{"compound": "Ag₂WS₄", "space_group": "No. 121", "method": "r2SCAN meta-GGA", "net magnetic moment μ [Bohr magnetons per atom]": 0.0}
{"compound": "TaNbSi", "space_group": "P4/mbm", "method": "r2SCAN meta-GGA", "net magnetic moment μ [Bohr magnetons per atom]": 0.0}
{"compound": "ScPO₄", "space_group": "No. 88", "method": "r2SCAN meta-GGA", "net magnetic moment μ [Bohr magnetons per atom]": 0.0}
{"compound": "CoRuCu", "space_group": "P3m1", "method": "r2SCAN meta-GGA", "remark": "the magnetic order is undecided", "net magnetic moment μ [Bohr magnetons per atom]": 0.0}
{"compound": "NbPtAl", "space_group": "No. 63", "method": "r2SCAN meta-GGA", "net magnetic moment μ [Bohr magnetons per atom]": 0.0}
{"compound": "LiSi₂N₃", "space_group": "No. 36", "method": "HSE06 hybrid DFT", "net magnetic moment μ [Bohr magnetons per atom]": 0.0}
{"compound": "Ta₄BeSi₃As₄", "space_group": "No. 6", "method": "r2SCAN meta-GGA", "net magnetic moment μ [Bohr magnetons per atom]": 0.0}
{"compound": "Ni₁₆TlAl₁₀P₂", "space_group": "No. 123", "method": "r2SCAN meta-GGA", "net magnetic moment μ [Bohr magnetons per atom]": 0.0}
{"compound": "Ni37Os2O40", "space_group": "P1", "method": "r²SCAN+U", "net magnetic moment μ [Bohr magnetons per atom]": 0.0}
{"compound": "ThNiGe", "space_group": "No. 194", "method": "r2SCAN meta-GGA", "net magnetic moment μ [Bohr magnetons per atom]": 0.0}
{"compound": "Y₂AlN₃", "space_group": "No. 15", "method": "r2SCAN meta-GGA", "net magnetic moment μ [Bohr magnetons per atom]": 0.0}
{"compound": "CsLa24O36", "space_group": "C2/m", "method": "r2SCAN meta-GGA", "net magnetic moment μ [Bohr magnetons per atom]": 0.0}
{"compound": "Ni₃Ge₂Sb", "space_group": "No. 191", "method": "DFT-LDA", "net magnetic moment μ [Bohr magnetons per atom]": 0.0}
{"compound": "TiNi₄Al₃", "space_group": "No. 166", "method": "r2SCAN meta-GGA", "net magnetic moment μ [Bohr magnetons per atom]": 0.0}
{"compound": "Sc₂ThN₃", "space_group": "No. 164", "method": "r2SCAN meta-GGA", "net magnetic moment μ [Bohr magnetons per atom]": 0.0}
{"compound": "ScSiS3", "space_group": "R-3", "method": "r²SCAN+rVV10", "net magnetic moment μ [Bohr magnetons per atom]": 0.0}
{"compound": "BaTa₂O₆", "space_group": "No. 193", "method": "r2SCAN meta-GGA", "net magnetic moment μ [Bohr magnetons per atom]": 0.0}
{"compound": "LaYMgO4", "space_group": "Pnma", "method": "r2SCAN meta-GGA", "net magnetic moment μ [Bohr magnetons per atom]": 0.0}
{"compound": "TaNb₂N₃", "space_group": "No. 187", "method": "DFT (PBEsol)", "net magnetic moment μ [Bohr magnetons per atom]": 0.0}
{"compound": "Bi₂OS₂", "space_group": "No. 62", "method": "r²SCAN+D4", "net magnetic moment μ [Bohr magnetons per atom]": 0.0}
{"compound": "Mg₂PtO₄", "space_group": "No. 74", "method": "B3LYP", "net magnetic moment μ [Bohr magnetons per atom]": 0.0}
{"compound": "Mg₃Si₈O₁₉", "space_group": "No. 15", "method": "r2SCAN meta-GGA", "net magnetic moment μ [Bohr magnetons per atom]": 0.0}
{"compound": "type-II clathrate Ge", "space_group": "Fd-3m", "method": "r²SCAN+rVV10", "net magnetic moment μ [Bohr magnetons per atom]": 0.0}
{"compound": "Sc2Te3", "space_group": "R-3c", "method": "r²SCAN+rVV10", "net magnetic moment μ [Bohr magnetons per atom]": 0.0}
{"compound": "CsRbTeCl₂F₄", "space_group": "No. 2", "method": "r2SCAN meta-GGA", "net magnetic moment μ [Bohr magnetons per atom]": 0.0}
{"compound": "BaCu₂GeSe₂S₂", "space_group": "No. 152", "method": "r2SCAN meta-GGA", "net magnetic moment μ [Bohr magnetons per atom]": 0.0}
{"compound": "Ba₄CaGa₂Sb", "space_group": "No. 140", "method": "r2SCAN meta-GGA", "net magnetic moment μ [Bohr magnetons per atom]": 0.1}
{"compound": "HfAl₁₂", "space_group": "No. 176", "method": "r2SCAN meta-GGA", "net magnetic moment μ [Bohr magnetons per atom]": 0.0}
{"compound": "Pd₁₁S₂", "space_group": "No. 115", "method": "r2SCAN meta-GGA", "remark": "the magnetic order is undecided", "net magnetic moment μ [Bohr magnetons per atom]": 0.1}
{"compound": "Mo₆Se₇", "space_group": "No. 146", "method": "r2SCAN meta-GGA", "net magnetic moment μ [Bohr magnetons per atom]": 0.0}
{"compound": "Ti₉Ir₇N₂", "space_group": "No. 221", "method": "r2SCAN meta-GGA", "remark": "the magnetic order is undecided", "net magnetic moment μ [Bohr magnetons per atom]": 0.1}
{"compound": "InTiMo2O6", "space_group": "Amm2", "method": "r2SCAN meta-GGA", "net magnetic moment μ [Bohr magnetons per atom]": 0.0}